Simulation summary

compound	system	method	remark	result
amorphous indium gallium zinc oxide with an atomic ratio of In:Ga:Zn = 4:2:3	O atom (bonded to 1 In and 2 Ga; 3.24 Å from the defect) at interstitial H (charge -1; as H on metal; nearest metals Zn at 1.8 Å, In at 1.9 Å, Zn at 3.0 Å, Zn at 3.1 Å and In at 3.2 Å)	LAK on r²SCAN geometries	such values missed their lab check; a learned potential made the glass; usually not the lowest form at this charge	quadrupole coupling C_Q of ¹⁷O 4.70 MHz
low-density non-crystalline InGaZnO₄ (mass density 5.24 g/cm³)	O atom (bonded to 3 In and 1 Ga; 3.19 Å from the defect) at an O vacancy (charge 0; the missing O was bonded to 1 In, 1 Ga and 1 Zn; nearest metals Zn at 1.6 Å, Ga at 1.8 Å, In at 2.5 Å, Zn at 2.6 Å and In at 3.1 Å)	r2SCAN meta-GGA	such values missed their lab check; a learned potential made the glass	quadrupole coupling C_Q of ¹⁷O -3.90 MHz; field-gradient asymmetry η 0.36
amorphous indium gallium zinc oxide with an atomic ratio of In:Ga:Zn = 4:1:1	O atom (bonded to 3 In and 1 Zn at 2.02 to 2.25 Å), sample 4, generated by quenching, no defect introduced	HSE06 on r²SCAN geometries	such values missed their lab check; a learned potential made the glass	quadrupole coupling C_Q of ¹⁷O 1.55 MHz
amorphous In-Ga oxide (In:Ga = 1:5)	O atom (bonded to 3 Ga; 3.00 Å from the defect) at interstitial H (charge -1; as a hydroxyl; nearest metals Ga at 2.4 Å, Ga at 2.7 Å, In at 2.7 Å, Ga at 2.9 Å and Ga at 3.6 Å)	r2SCAN meta-GGA	such values missed their lab check; a learned potential made the glass; metals trap two of the electrons, and in HSE06 such forms are almost never as stable as charge +1; includes a lasting rearrangement of the glass	quadrupole coupling C_Q of ¹⁷O 5.38 MHz; field-gradient asymmetry η 0.62
amorphous indium gallium zinc oxide with an atomic ratio of In:Ga:Zn = 3:2:1	O atom (bonded to 1 In and 2 Ga at 1.85 to 2.12 Å), sample 2, generated by quenching, no defect introduced	LAK on r²SCAN geometries	such values missed their lab check; a learned potential made the glass	quadrupole coupling C_Q of ¹⁷O 4.42 MHz
amorphous In-Zn-O with In:Zn = 1:1	O atom (bonded to 2 In and 2 Zn; 2.90 Å from the defect) (the lower in coupling of 2 such) at an O vacancy holding two H (charge 0; as two H on metals; the missing O was bonded to 4 In; nearest metals In at 2.1 Å, In at 2.1 Å, In at 2.3 Å, In at 2.5 Å and In at 3.5 Å)	LAK on r²SCAN geometries	such values missed their lab check; a learned potential made the glass; includes a lasting rearrangement of the glass	quadrupole coupling C_Q of ¹⁷O -1.61 MHz
amorphous indium gallium zinc oxide with an atomic ratio of In:Ga:Zn = 1:2:1	O atom (bonded to 3 In and 1 Zn; 2.90 Å from the defect) at an O vacancy holding one H (charge +1; as H on metal; the missing O was bonded to 3 In and 1 Ga; nearest metals In at 1.9 Å, In at 2.5 Å, In at 2.6 Å, Ga at 2.7 Å and Zn at 3.0 Å)	LAK on r²SCAN geometries	such values missed their lab check; a learned potential made the glass; includes a lasting rearrangement of the glass	quadrupole coupling C_Q of ¹⁷O 2.55 MHz
amorphous In-Zn-O with In:Zn = 1:5	O atom (bonded to 2 In and 2 Zn; 3.42 Å from the defect) at an O vacancy holding one H (charge -1; as H on metal; the missing O was bonded to 4 Zn; nearest metals Zn at 1.8 Å, Zn at 1.9 Å, Zn at 2.1 Å, Zn at 2.7 Å and Zn at 3.1 Å)	r2SCAN meta-GGA	such values missed their lab check; a learned potential made the glass; it may ionize in a larger cell; metals trap two of the electrons, and in HSE06 such forms are almost never as stable as charge +1	quadrupole coupling C_Q of ¹⁷O -2.45 MHz; field-gradient asymmetry η 0.78
amorphous In-Zn-O with In:Zn = 1:3	O atom (bonded to 2 In and 2 Zn; 3.88 Å from the defect) at interstitial H (charge -1; as a hydroxyl; nearest metals Zn at 2.2 Å, Zn at 2.3 Å, In at 2.5 Å, In at 2.6 Å and In at 2.6 Å)	r2SCAN meta-GGA	such values missed their lab check; a learned potential made the glass; it may ionize in a larger cell; metals trap two of the electrons, and in HSE06 such forms are almost never as stable as charge +1; includes a lasting rearrangement of the glass	quadrupole coupling C_Q of ¹⁷O 1.87 MHz; field-gradient asymmetry η 0.46
amorphous indium gallium zinc oxide with an atomic ratio of In:Ga:Zn = 1:1:2	O atom (bonded to 1 In, 1 Ga and 2 Zn; 3.81 Å from the defect) at an O vacancy holding one H (charge +1; as H on metal; the missing O was bonded to 1 In and 3 Zn; nearest metals Zn at 1.8 Å, In at 2.1 Å, Zn at 2.3 Å, Zn at 2.5 Å and Zn at 3.6 Å)	r2SCAN meta-GGA	such values missed their lab check; a learned potential made the glass; the sign means little, as η is near 1	quadrupole coupling C_Q of ¹⁷O 2.05 MHz; field-gradient asymmetry η 0.94
glassy Ga₂O₃	O atom (bonded to 3 Ga; 3.93 Å from the defect) at interstitial H (charge +1; as a hydroxyl; nearest metals Ga at 2.3 Å, Ga at 2.4 Å, Ga at 2.4 Å, Ga at 2.8 Å and Ga at 3.0 Å)	LAK on r²SCAN geometries	such values missed their lab check; a learned potential made the glass	quadrupole coupling C_Q of ¹⁷O 6.41 MHz
amorphous indium gallium zinc oxide with an atomic ratio of In:Ga:Zn = 1:3:6	O atom (bonded to 2 Ga and 2 Zn at 1.99 to 2.05 Å), sample 4, generated by quenching, no defect introduced	r2SCAN meta-GGA	such values missed their lab check; a learned potential made the glass	quadrupole coupling C_Q of ¹⁷O 3.59 MHz; field-gradient asymmetry η 0.49
amorphous Ga-Zn-O with Ga:Zn = 2:1	O atom (bonded to 3 Ga at 1.80 to 2.17 Å), sample 1, generated by quenching, no defect introduced	r²SCAN with semicore states	such values missed their lab check; a learned potential made the glass	quadrupole coupling C_Q of ¹⁷O 5.37 MHz
amorphous indium gallium zinc oxide with an atomic ratio of In:Ga:Zn = 5:1:3	O atom (bonded to 4 In at 2.09 to 2.24 Å), sample 2, generated by quenching, no defect introduced	r²SCAN with semicore states	such values missed their lab check; a learned potential made the glass	quadrupole coupling C_Q of ¹⁷O 1.97 MHz
amorphous indium gallium zinc oxide with an atomic ratio of In:Ga:Zn = 5:1:6	O atom (bonded to 2 In and 2 Zn; 3.75 Å from the defect) at an O vacancy (charge +2; the missing O was bonded to 2 In and 2 Zn; nearest metals Zn at 1.9 Å, In at 2.2 Å, In at 2.3 Å, Zn at 2.6 Å and Ga at 3.2 Å)	r2SCAN meta-GGA	such values missed their lab check; a learned potential made the glass	quadrupole coupling C_Q of ¹⁷O 2.29 MHz; field-gradient asymmetry η 0.54
amorphous In-Ga-Zn oxide (In:Ga:Zn = 2:1:1)	O atom (bonded to 4 In; 3.58 Å from the defect) at an O vacancy (charge +2; the missing O was bonded to 1 In and 2 Ga; nearest metals In at 2.1 Å, Ga at 2.6 Å, Ga at 2.7 Å, Zn at 3.2 Å and In at 3.3 Å)	LAK on r²SCAN geometries	such values missed their lab check; a learned potential made the glass	quadrupole coupling C_Q of ¹⁷O -2.19 MHz
amorphous indium gallium zinc oxide with an atomic ratio of In:Ga:Zn = 2:1:3	O atom (bonded to 1 In and 2 Ga at 1.80 to 2.19 Å), sample 1, generated by quenching, no defect introduced	HSE06 on r²SCAN geometries	such values missed their lab check; a learned potential made the glass; the sign means little, as η is near 1	quadrupole coupling C_Q of ¹⁷O 4.54 MHz
amorphous indium gallium zinc oxide with an atomic ratio of In:Ga:Zn = 1:1:4	O atom (bonded to 1 In, 1 Ga and 1 Zn; 3.31 Å from the defect) at an O vacancy (charge +2; the missing O was bonded to 1 In and 3 Zn; nearest metals In at 2.0 Å, Zn at 2.4 Å, Zn at 2.4 Å, Zn at 2.5 Å and Zn at 3.1 Å)	HSE06 on r²SCAN geometries	such values missed their lab check; a learned potential made the glass	quadrupole coupling C_Q of ¹⁷O 5.05 MHz
amorphous indium gallium zinc oxide with an atomic ratio of In:Ga:Zn = 3:1:2	O atom (bonded to 1 In and 2 Zn; 2.60 Å from the defect) at an O vacancy (charge +2; the missing O was bonded to 2 In and 2 Zn; nearest metals Zn at 1.9 Å, In at 2.2 Å, In at 2.3 Å, Zn at 2.5 Å and In at 3.6 Å)	r2SCAN meta-GGA	such values missed their lab check; a learned potential made the glass	quadrupole coupling C_Q of ¹⁷O 2.75 MHz; field-gradient asymmetry η 0.84
amorphous indium gallium zinc oxide with an atomic ratio of In:Ga:Zn = 10:1:1	O atom (bonded to 4 In; 3.94 Å from the defect) at an O vacancy holding one H (charge +1; as H on metal; the missing O was bonded to 4 In; nearest metals In at 2.0 Å, In at 2.3 Å, In at 2.6 Å, In at 2.7 Å and Ga at 3.4 Å)	HSE06 on r²SCAN geometries	such values missed their lab check; a learned potential made the glass	quadrupole coupling C_Q of ¹⁷O 2.48 MHz
amorphous indium gallium zinc oxide with an atomic ratio of In:Ga:Zn = 2:2:1	O atom (bonded to 2 In, 1 Ga and 1 Zn at 1.90 to 2.63 Å), sample 6, generated by quenching, no defect introduced	r2SCAN meta-GGA	such values missed their lab check; a learned potential made the glass	quadrupole coupling C_Q of ¹⁷O 4.16 MHz; field-gradient asymmetry η 0.67
amorphous Ga-Zn-O with Ga:Zn = 5:1	O atom (bonded to 2 Ga and 1 Zn at 1.86 to 2.04 Å) (the higher in coupling of 2 such), sample 2, generated by quenching, no defect introduced	r²SCAN with semicore states	such values missed their lab check; a learned potential made the glass	quadrupole coupling C_Q of ¹⁷O 5.62 MHz
amorphous In-Zn-O with In:Zn = 1:2	O atom (bonded to 3 In and 1 Zn; 3.08 Å from the defect) at an O vacancy (charge 0; the missing O was bonded to 2 In and 3 Zn; nearest metals Zn at 2.0 Å, In at 2.0 Å, Zn at 2.1 Å, In at 2.2 Å and Zn at 2.5 Å)	HSE06 on r²SCAN geometries	such values missed their lab check; a learned potential made the glass; it may ionize in a larger cell; the sign means little, as η is near 1	quadrupole coupling C_Q of ¹⁷O -3.04 MHz
amorphous In-Ga-O with In:Ga = 3:1	O atom (bonded to 3 In at 2.05 to 2.22 Å), sample 4, generated by quenching, no defect introduced	r²SCAN with semicore states	such values missed their lab check; a learned potential made the glass	quadrupole coupling C_Q of ¹⁷O 6.00 MHz
amorphous indium gallium zinc oxide with an atomic ratio of In:Ga:Zn = 2:3:1	O atom (bonded to 2 In and 2 Zn at 1.97 to 2.09 Å), sample 1, generated by quenching, no defect introduced	r2SCAN meta-GGA	such values missed their lab check; a learned potential made the glass	quadrupole coupling C_Q of ¹⁷O 2.70 MHz; field-gradient asymmetry η 0.72
amorphous In-Zn-O with In:Zn = 2:1	O atom (bonded to 4 In at 2.12 to 2.24 Å), sample 2, generated by quenching, no defect introduced	r²SCAN with semicore states	such values missed their lab check; a learned potential made the glass	quadrupole coupling C_Q of ¹⁷O -1.83 MHz
amorphous In-Ga oxide (In:Ga = 1:2)	O atom (bonded to 1 In and 2 Ga; 2.89 Å from the defect) at an O vacancy (charge 0; the missing O was bonded to 4 Ga; nearest metals Ga at 1.8 Å, Ga at 2.1 Å, Ga at 2.3 Å, Ga at 2.3 Å and Ga at 3.2 Å)	LAK on r²SCAN geometries	such values missed their lab check; a learned potential made the glass	quadrupole coupling C_Q of ¹⁷O 5.68 MHz
amorphous indium gallium zinc oxide with an atomic ratio of In:Ga:Zn = 3:1:1	O atom (bonded to 4 In; 3.71 Å from the defect) at interstitial H (charge +1; as a hydroxyl; nearest metals In at 2.4 Å, In at 2.8 Å, Zn at 2.8 Å, In at 2.8 Å and In at 2.9 Å)	LAK on r²SCAN geometries	such values missed their lab check; a learned potential made the glass	quadrupole coupling C_Q of ¹⁷O 2.59 MHz